compound; case; theory; remark; result
a-InZnO (In:Zn = 1:1); O atom (bonded to 4 In at 2.10 to 2.31 Å), melt-quench model no. 3, without defects; HSE06 on r2SCAN geometries; "such values missed their lab check; a learned potential made the glass"; quadrupole coupling C_Q of ¹⁷O 6.00 MHz
amorphous InGaZnO4; "O atom (bonded to 2 Ga and 1 Zn; to 1 Ga and 2 Zn without the defect; 3.70 Å from the defect) at interstitial H (charge +1; as a hydroxyl; nearest metals Ga at 2.3 Å, Zn at 2.4 Å, Zn at 2.6 Å, In at 2.8 Å and In at 2.8 Å)"; HSE06 on r2SCAN geometries; "such values missed their lab check; a learned potential made the glass; includes a lasting rearrangement of the glass; the sign means little, as η is near 1"; quadrupole coupling C_Q of ¹⁷O 4.75 MHz
non-crystalline In–Ga–Zn oxide with [In]:[Ga]:[Zn] = 2:3:1; "O atom (bonded to 2 In, 1 Ga and 1 Zn; 3.24 Å from the defect) at an O vacancy holding two H (charge +2; as one H on metal and a hydroxyl; the missing O was bonded to 1 In and 2 Ga; nearest metals Ga at 2.0 Å, In at 2.0 Å, Ga at 2.5 Å, Zn at 3.5 Å and Ga at 3.5 Å)"; r²SCAN; "such values missed their lab check; a learned potential made the glass; the sign means little, as η is near 1"; "quadrupole coupling C_Q of ¹⁷O 3.99 MHz; field-gradient asymmetry η 0.94"
non-crystalline In–Ga–Zn oxide with [In]:[Ga]:[Zn] = 4:1:1; O atom (bonded to 3 In and 1 Ga at 2.11 to 2.19 Å), melt-quench model no. 3, without defects; r2SCAN with semicore states; "such values missed their lab check; a learned potential made the glass"; quadrupole coupling C_Q of ¹⁷O -2.33 MHz
non-crystalline In–Ga–Zn oxide with [In]:[Ga]:[Zn] = 1:3:6; "O atom (bonded to 1 Ga and 3 Zn; 3.05 Å from the defect) at an O vacancy (charge +2; the missing O was bonded to 4 Zn; nearest metals Zn at 2.2 Å, Zn at 2.3 Å, Zn at 2.5 Å, Zn at 2.6 Å and Zn at 2.7 Å)"; r²SCAN; "such values missed their lab check; a learned potential made the glass"; "quadrupole coupling C_Q of ¹⁷O 3.68 MHz; field-gradient asymmetry η 0.35"
amorphous In-Ga-Zn oxide (In:Ga:Zn = 3:1:1); "O atom (bonded to 2 In and 1 Zn; 3.92 Å from the defect) at an O vacancy holding one H (charge -1; as H on metal; the missing O was bonded to 2 In and 1 Zn; nearest metals Ga at 1.1 Å, Zn at 1.8 Å, Zn at 2.0 Å, In at 3.3 Å and Zn at 3.4 Å)"; r²SCAN; "such values missed their lab check; a learned potential made the glass; it may ionize in a larger cell; metals trap two of the electrons, and in HSE06 such forms are almost never as stable as charge +1"; "quadrupole coupling C_Q of ¹⁷O 4.81 MHz; field-gradient asymmetry η 0.47"
non-crystalline In–Ga–Zn oxide with [In]:[Ga]:[Zn] = 10:1:1; O atom (bonded to 3 In at 2.07 to 2.26 Å), melt-quench model no. 1, without defects; r²SCAN; "such values missed their lab check; a learned potential made the glass"; "quadrupole coupling C_Q of ¹⁷O 2.39 MHz; field-gradient asymmetry η 0.63"
amorphous In-Ga oxide (In:Ga = 1:1); "O atom (bonded to 3 In and 1 Ga; to 2 In and 2 Ga without the defect; 2.51 Å from the defect) at interstitial H (charge -1; as H on metal; nearest metals Ga at 1.7 Å, Ga at 2.2 Å, In at 2.3 Å, In at 2.9 Å and Ga at 3.1 Å)"; HSE06 on r2SCAN geometries; "such values missed their lab check; a learned potential made the glass; usually not the lowest form at this charge; includes a lasting rearrangement of the glass"; quadrupole coupling C_Q of ¹⁷O 2.56 MHz
non-crystalline In–Ga–Zn oxide with [In]:[Ga]:[Zn] = 4:2:3; "O atom (bonded to 1 Ga and 2 Zn; 2.03 Å from the defect) at an O vacancy (charge +2; the missing O was bonded to 1 In, 1 Ga and 1 Zn; nearest metals Zn at 2.1 Å, Ga at 2.4 Å, In at 2.5 Å, In at 3.0 Å and Zn at 3.0 Å)"; LAK on r2SCAN geometries; "such values missed their lab check; a learned potential made the glass"; quadrupole coupling C_Q of ¹⁷O 5.21 MHz
non-crystalline In–Ga–Zn oxide with [In]:[Ga]:[Zn] = 2:1:2; O atom (bonded to 1 In, 1 Ga and 3 Zn at 1.86 to 2.49 Å), melt-quench model no. 4, without defects; LAK on r2SCAN geometries; "such values missed their lab check; a learned potential made the glass; the sign means little, as η is near 1"; quadrupole coupling C_Q of ¹⁷O -1.61 MHz
amorphous Ga-Zn oxide (Ga:Zn = 5:1); "O atom (bonded to 2 Ga and 1 Zn; 3.02 Å from the defect) at an O vacancy (charge 0; the missing O was bonded to 2 Ga and 2 Zn; nearest metals Ga at 1.5 Å, Ga at 1.7 Å, Zn at 2.5 Å, Zn at 2.6 Å and Ga at 3.3 Å)"; r²SCAN; "such values missed their lab check; a learned potential made the glass"; "quadrupole coupling C_Q of ¹⁷O 6.02 MHz; field-gradient asymmetry η 0.19"
amorphous In-Ga oxide (In:Ga = 1:2); "O atom (bonded to 4 Ga; 3.38 Å from the defect) at interstitial H (charge -1; as H on metal; nearest metals Ga at 1.5 Å, Ga at 2.2 Å, Ga at 2.8 Å, Ga at 3.1 Å and Ga at 3.7 Å)"; LAK on r2SCAN geometries; "such values missed their lab check; a learned potential made the glass; usually not the lowest form at this charge; includes a lasting rearrangement of the glass"; quadrupole coupling C_Q of ¹⁷O 2.72 MHz